DFT (PBEsol) predicts that In3Ga4PAs6 [Cm] has a bulk modulus of 63 GPa.
DFT (PBEsol) gives Ni5PdSi3 [Amm2, #38] a bulk modulus of 185 GPa.
PET-MAD-S 1.6 (machine-learned potential) predicts that Br3CsCuFr3 [Amm2, #38] has a bulk modulus of 10 GPa.
PET-OMAD-S (machine-learned potential) gives ordered BaS0.5Te0.5 [Pmmn, #59] a bulk modulus of 37 GPa.
DFT (PBEsol) predicts that Mg3Y3Ir2Au [P-62m] has a bulk modulus of 93 GPa.
MACE-MPA-0 (machine-learned potential) gives Fe2Mn2Ni3 [R3m, #160] a bulk modulus of 142 GPa.
PET-OMAD-S (machine-learned potential) gives CaCuZnAl [R3m] a bulk modulus of 53 GPa.
PET-OMAD-S (machine-learned potential) gives Pb2CN2BrCl [Cm] a bulk modulus of 33 GPa.